DFT results

At the transition-state theory on rev-vdW-DF2//r²SCAN+rVV10 level, the reaction MoOCl4 → MoOCl3* + Cl* on amorphous SiO2 dried to 1.4 free OH per nm², with strained Si atoms exposed (1.45 nm² periodic slab, gas held at 10 Pa) (remark: this method missed its lab check on sticking probabilities; a higher saddle may lie on the way; an upper limit; no saddle was found; one patch of a glass that a learned potential made; the slab has a lower form) shows a log10 of net reaction events per site per second at 150 °C, disregarding competing reactions of 4.2, a log10 of net reaction events per site per second at 250 °C, disregarding competing reactions of 4.2, a log10 of net reaction events per site per second at 350 °C, disregarding competing reactions of 4.1 and a log10 of net reaction events per site per second at 450 °C, disregarding competing reactions of 3.7.

At the transition-state theory on optB88-vdW//r²SCAN+rVV10 level, the reaction HfI4 → HfI3* + I* at a full inhibitor layer of acetylacetone (enol) (bound by Hacac → C5H7O2* + ½ H2; 2.5 per nm²), less one molecule per cell, on bare ruthenium(0001) (1.57 nm² periodic slab, gas held at 10 Pa) (remark: not checked against measurements; from a constrained structure, not a true saddle; the inhibitors move aside, over an unknown barrier; with estimated vibrations) shows a log10 of net reaction events per site per second at 150 °C, disregarding competing reactions of 4.0, a log10 of net reaction events per site per second at 250 °C, disregarding competing reactions of 3.9 and a log10 of net reaction events per site per second at 350 °C, disregarding competing reactions of 3.9.

At the transition-state theory on optB88-vdW//r²SCAN+rVV10 level, the reaction [C2H5O]* + HfCl4 → Cl* + [C2H5O]HfCl3 at a full inhibitor layer of ethanol (bound by EtOH → C2H5O* + ½ H2; 4.7 per nm²) on bare Cu(111) (1.48 nm² cell, gas at 10 Pa) (remark: not checked against measurements; a lower path may exist; from a constrained structure, not a true saddle; the top may be a constrained point on the way into the layer; with estimated vibrations) shows a log10 of net reaction events per site per second at 150 °C, disregarding competing reactions of 1.3, a log10 of net reaction events per site per second at 250 °C, disregarding competing reactions of 1.2 and a log10 of net reaction events per site per second at 350 °C, disregarding competing reactions of 1.2.

According to transition-state theory on ωB97M-V//r²SCAN+rVV10, the reaction O-H* + Mo(MeCp)(CO)2(NO) → O-Mo(CO)2(NO)* + MeCpH (Mo(MeCp)(CO)2(NO) = dicarbonyl(methylcyclopentadienyl)(nitrosyl)molybdenum) on β-Si3N4(0001) with 6.0 OH/nm² and 6.0 NH/nm² (1.50 nm² periodic slab, gas held at 10 Pa) (remark: r2SCAN+rVV10 missed its lab check on sticking probabilities; a higher saddle may lie on the way; an unconfirmed saddle; the slab has a lower form) has a log10 of net reaction events per site per second at 150 °C, disregarding competing reactions of -12.7, a log10 of net reaction events per site per second at 250 °C, disregarding competing reactions of -10.7, a log10 of net reaction events per site per second at 350 °C, disregarding competing reactions of -9.2 and a log10 of net reaction events per site per second at 450 °C, disregarding competing reactions of -8.2.

At the transition-state theory on optB88-vdW//r²SCAN+rVV10 level, the reaction MoCl5 → MoCl4* + Cl* at a full inhibitor layer of trichloro(propyl)silane (bound by Si(nPr)Cl3 + H* → SiC3H7Cl2* + HCl; 2.7 per nm²), less one molecule per cell, on amorphous Al2O3 with 7.2 OH/nm² (1.11 nm² periodic slab, gas held at 10 Pa) (remark: not checked against measurements; one patch of a glass that a learned potential made; the product can fall back, so it assumes a further step that takes 1 s; the slab has a lower form; with estimated vibrations) shows a log10 of net reaction events per site per second at 250 °C, disregarding competing reactions of -8.3, a log10 of net reaction events per site per second at 400 °C, disregarding competing reactions of -9.4 and a log10 of net reaction events per site per second at 550 °C, disregarding competing reactions of -10.2.

According to transition-state theory on optB88-vdW//r²SCAN+rVV10, the reaction C4H10O3P* + H2O → BuPO3H2 + OH* at a full inhibitor layer of butylphosphonic acid (bound by BuPO3H2 + OH* → PC4H10O3* + H2O; 3.3 per nm²) on amorphous HfO2 with 6.7 OH/nm² (1.19 nm² periodic slab, gas held at 10 Pa) (remark: r2SCAN+rVV10 missed its lab check on layers' densities and losses; includes a rearrangement of the surface; one patch of a glass that a learned potential made; the loss may only thin the layer; the saddle may be that of another motion) has a log10 of net reaction events per site per second at 150 °C, disregarding competing reactions of -17.2, a log10 of net reaction events per site per second at 250 °C, disregarding competing reactions of -12.1, a log10 of net reaction events per site per second at 350 °C, disregarding competing reactions of -8.7 and a log10 of net reaction events per site per second at 450 °C, disregarding competing reactions of -6.2.

At the transition-state theory on HSE06-D3(BJ)//r²SCAN+rVV10 level, the reaction Si-H* + Hf(NEtMe)4 → Si-NEtMe* + HfH(NEtMe)3 (Hf(NEtMe)4 = tetrakis(ethylmethylamido)hafnium) on Si(100)-(2×1), with one H on each dimer atom (1.18 nm² cell, gas at 10 Pa) (remark: r2SCAN+rVV10 missed its lab check on sticking probabilities; a higher saddle may lie on the way; an unconfirmed saddle; crowded by its periodic images; from a constrained structure, not a true saddle; with estimated vibrations) shows a log10 of net reaction events per site per second at 150 °C, disregarding competing reactions of -6.4, a log10 of net reaction events per site per second at 250 °C, disregarding competing reactions of -6.1, a log10 of net reaction events per site per second at 350 °C, disregarding competing reactions of -5.9 and a log10 of net reaction events per site per second at 450 °C, disregarding competing reactions of -5.7.

According to transition-state theory on r²SCAN+rVV10, the reaction MoO2(acac)2 → C10H13MoO6* + H* (by C-H scission; MoO2(acac)2 = bis(acetylacetonato)dioxomolybdenum) at a full inhibitor layer of aniline (bound by aniline → C6H6N* + ½ H2; 2.0 per nm²) on bare W(110) (1.48 nm² cell, gas at 10 Pa) (remark: not checked against measurements; assumes that the H is carried off; with estimated vibrations) has a log10 of net reaction events per site per second at 150 °C, disregarding competing reactions of -7.3, a log10 of net reaction events per site per second at 250 °C, disregarding competing reactions of -3.4 and a log10 of net reaction events per site per second at 350 °C, disregarding competing reactions of -0.8.

According to transition-state theory on optB88-vdW//r²SCAN+rVV10, the reaction RuO4 → RuO3* + O* at a full inhibitor layer of bis(dimethylamino)dimethylsilane (bound by SiMe2(NMe2)2 → SiC4H12N* + C2H6N*; 1.1 per nm²), less one molecule per cell, on clean (100) surface of TiN (1.78 nm² periodic slab, gas held at 10 Pa) (remark: not checked against measurements; from a constrained structure, not a true saddle; its electronic state is in doubt; other bonds change too; with estimated vibrations) has a log10 of net reaction events per site per second at 150 °C, disregarding competing reactions of 4.3, a log10 of net reaction events per site per second at 250 °C, disregarding competing reactions of 4.3 and a log10 of net reaction events per site per second at 350 °C, disregarding competing reactions of 4.2.

According to transition-state theory on optB88-vdW//r²SCAN+rVV10, the reaction O-H* + Hf(NMe2)4 → O-Hf(NMe2)3* + HNMe2 (Hf(NMe2)4 = tetrakis(dimethylamido)hafnium) on hydroxylated (0001) surface of wurtzite ZnO with 5.6 bridging OH groups per nm² (1.08 nm² periodic slab, gas held at 10 Pa) (remark: r2SCAN+rVV10 missed its lab check on sticking probabilities; crowded by its periodic images; includes a rearrangement of the surface; the polar slab has an unscreened field) has a log10 of net reaction events per site per second at 150 °C, disregarding competing reactions of 4.1, a log10 of net reaction events per site per second at 250 °C, disregarding competing reactions of 4.1, a log10 of net reaction events per site per second at 350 °C, disregarding competing reactions of 4.0 and a log10 of net reaction events per site per second at 450 °C, disregarding competing reactions of 4.0.

At the transition-state theory on rev-vdW-DF2//r²SCAN+rVV10 level, the reaction Mo(cht)(CO)3 → Mo(cht)(CO)2* + CO* (Mo(cht)(CO)3 = tricarbonyl(cycloheptatriene)molybdenum) at a full inhibitor layer of butylphosphonic acid (bound by BuPO3H2 → PC4H10O3* + ½ H2; 5.9 per nm²), less one molecule per cell, on bare molybdenum(110) (1.54 nm² periodic slab, gas held at 10 Pa) (remark: not checked against measurements; from a constrained structure, not a true saddle; the final products' energy is unknown; the inhibitors move aside, over an unknown barrier; the reference layer relaxed to a lower form; with estimated vibrations) shows a log10 of net reaction events per site per second at 150 °C, disregarding competing reactions of -94.6, a log10 of net reaction events per site per second at 250 °C, disregarding competing reactions of -77.4 and a log10 of net reaction events per site per second at 350 °C, disregarding competing reactions of -65.6.

According to transition-state theory on HSE06-D3(BJ)//r²SCAN+rVV10, the reaction Ru(tmm)(CO)3 → Ru(tmm)(CO)2* + CO (Ru(tmm)(CO)3 = tricarbonyl(trimethylenemethane)ruthenium) at a full inhibitor layer of acetic acid (bound by AcOH + OH* → C2H3O2* + H2O; 3.9 per nm²) on amorphous Ta2O5 with 4.7 OH per nm² (1.27 nm² cell, gas at 10 Pa) (remark: not checked against measurements; an unconfirmed saddle; one patch of a glass that a learned potential made; the reference layer relaxed to a lower form; the separated products may be too high; the slab has a lower form; with estimated vibrations) has a log10 of net reaction events per site per second at 150 °C, disregarding competing reactions of -11.7, a log10 of net reaction events per site per second at 250 °C, disregarding competing reactions of -9.6 and a log10 of net reaction events per site per second at 350 °C, disregarding competing reactions of -8.1.

According to transition-state theory on ωB97M-V//r²SCAN+rVV10, the reaction Ru(tmm)(CO)3 → Ru(tmm)(CO)2* + CO (Ru(tmm)(CO)3 = tricarbonyl(trimethylenemethane)ruthenium) at a full inhibitor layer of butylphosphonic acid (bound by BuPO3H2 + OH* → PC4H10O3* + H2O; 4.5 per nm²), less one molecule per cell, on hydroxylated (-111) surface of monoclinic ZrO2, with 4.5 bridging OH groups per nm² (1.33 nm² periodic slab, gas held at 10 Pa) (remark: not checked against measurements; a surface atom is drawn up, over an unknown barrier; from a constrained structure, not a true saddle; the final products' energy is unknown; the reference layer relaxed to a lower form; with estimated vibrations) has a log10 of net reaction events per site per second at 150 °C, disregarding competing reactions of -67.4, a log10 of net reaction events per site per second at 250 °C, disregarding competing reactions of -54.7 and a log10 of net reaction events per site per second at 350 °C, disregarding competing reactions of -46.0.

According to transition-state theory on r²SCAN+rVV10, the reaction butanal → C4H7O* + H* (by C-H scission) on native copper oxide modeled as Cu2O(100) with 5.6 bridging OH nm⁻² (1.43 nm² periodic slab, gas held at 10 Pa) (remark: this method missed its lab check on sticking probabilities; a by-product's leaving isn't counted; the product can fall back, so it assumes a further step that takes 1 s; with estimated vibrations) has a log10 of net reaction events per site per second at 150 °C, disregarding competing reactions of -10.6, a log10 of net reaction events per site per second at 250 °C, disregarding competing reactions of -11.4, a log10 of net reaction events per site per second at 350 °C, disregarding competing reactions of -11.9 and a log10 of net reaction events per site per second at 450 °C, disregarding competing reactions of -12.2.

According to transition-state theory on HSE06-D3(BJ)//r²SCAN+rVV10, the reaction O-H* + Hf(MeCp)2Me(OMe) → O-Hf(MeCp)2(OMe)* + CH4 (Hf(MeCp)2Me(OMe) = methoxo(methyl)bis(methylcyclopentadienyl)hafnium) on amorphous MoO3 slab with a surface OH density of 4.1 per nm², modeling the native oxide on molybdenum (1.46 nm² periodic slab, gas held at 10 Pa) (remark: r2SCAN+rVV10 missed its lab check on sticking probabilities; a lower, reacted state exists; an electron probably moves on adsorption; an upper limit; from a constrained structure, not a true saddle; one patch of a glass that a learned potential made; with estimated vibrations) has a log10 of net reaction events per site per second at 150 °C, disregarding competing reactions of -5.7, a log10 of net reaction events per site per second at 250 °C, disregarding competing reactions of -5.5, a log10 of net reaction events per site per second at 350 °C, disregarding competing reactions of -5.2 and a log10 of net reaction events per site per second at 450 °C, disregarding competing reactions of -5.1.

At the transition-state theory on rev-vdW-DF2//r²SCAN+rVV10 level, the reaction MoO2Cl2 → MoO2Cl* + Cl* at a full inhibitor layer of 3-hexyne (bound by hexyne → C6H9* + ½ H2; 3.4 per nm²), less one molecule per cell, on bare Co(0001) (1.47 nm² cell, gas at 10 Pa) (remark: not checked against measurements; from a constrained structure, not a true saddle; the product can fall back, so it assumes a further step that takes 1 s; the reference layer relaxed to a lower form; with estimated vibrations) shows a log10 of net reaction events per site per second at 250 °C, disregarding competing reactions of 0.5, a log10 of net reaction events per site per second at 400 °C, disregarding competing reactions of 0.4 and a log10 of net reaction events per site per second at 550 °C, disregarding competing reactions of 0.1.

According to transition-state theory on r²SCAN+rVV10, the reaction [C6H6N]* + HfCl4 → Cl* + [C6H6N]HfCl3 at a full inhibitor layer of aniline (bound by aniline + OH* → C6H6N* + H2O; 4.3 per nm²) on amorphous InGaZnO4 with 6.9 OH/nm² (1.16 nm² periodic slab, gas held at 10 Pa) (remark: not checked against measurements; one patch of a glass that a learned potential made; the slab has a lower form; with estimated vibrations) has a log10 of net reaction events per site per second at 150 °C, disregarding competing reactions of -9.5, a log10 of net reaction events per site per second at 250 °C, disregarding competing reactions of -7.9 and a log10 of net reaction events per site per second at 350 °C, disregarding competing reactions of -6.8.

At the transition-state theory on optB88-vdW//r²SCAN+rVV10 level, the reaction O-H* + Ru(dmpd)2 → O-Ru(dmpd)* + Hdmpd (Ru(dmpd)2 = bis(2,4-dimethylpentadienyl)ruthenium) on amorphous TiO2 with 4.1 OH/nm² (1.46 nm² periodic slab, gas held at 10 Pa) (remark: r2SCAN+rVV10 missed its lab check on sticking probabilities; one patch of a glass that a learned potential made; the product can fall back, so it assumes a further step that takes 1 s) shows a log10 of net reaction events per site per second at 150 °C, disregarding competing reactions of 1.2, a log10 of net reaction events per site per second at 250 °C, disregarding competing reactions of 3.3, a log10 of net reaction events per site per second at 350 °C, disregarding competing reactions of 3.6 and a log10 of net reaction events per site per second at 450 °C, disregarding competing reactions of 3.5.